First-principles data

Formula, Space group, System, Method, Remark, ΔE_sub [eV]
Si2CGe, Pmm2, "In substituting for Si (next to 2 C), sublattice concentration 1/16", r2SCAN meta-GGA, doubtful: it includes the strain energy of another functional's geometry, 1.11
tetragonal LaC2, I4/mmm, "Ba substituting for La, 1 in 8", DFT (PBEsol), -, 1.48
Si3Ge, P-4m2, "Bi substituting for Si (next to 2 Ge and 2 Si), sublattice concentration 1/24", DFT (PBE), doubtful: it includes the strain energy of another functional's geometry, 1.50
mercury sulfide (HgS), P63mc, "As substituting for S (site 1 of 3), sublattice concentration 1/18", DFT (PBE), doubtful: it includes the strain energy of another functional's geometry, 1.18
MgZn4SSe4, R3m, "B substituting for Zn (site 2 of 4), sublattice concentration 1/12", DFT (PBE), doubtful: it includes the strain energy of another functional's geometry, 3.37
cubic TiP2O7, Pa-3, "As substituting for P, sublattice concentration 1/8", MACE-MPA-0 (machine-learned potential), -, 4.09
CuAl2O2S2, Imma, "Cl substituting for S, sublattice concentration 1/8", DFT (PBEsol), -, -0.66
In2GaAs2Sb, P3m1, "Zn substituting for Ga, sublattice concentration 1/4", DFT-LDA, -, 0.21
manganese selenide (MnSe), R-3m, "Fe substituting for Mn, sublattice concentration 1/14", SevenNet-0 (machine-learned potential), -, 1.34
alpha-CsCl, -, "I substituting for Cl, sublattice concentration 1/16", MACE-MPA-0 (machine-learned potential), -, 0.93
hafnium titanium carbide (HfTiC2), R-3m, "N substituting for C, sublattice concentration 1/14", DFT (PBE), -, -2.04
Ti2HfCN2, Imm2, "Mo substituting for Ti (site 1 of 2), sublattice concentration 1/10", SevenNet-0 (machine-learned potential), -, 2.63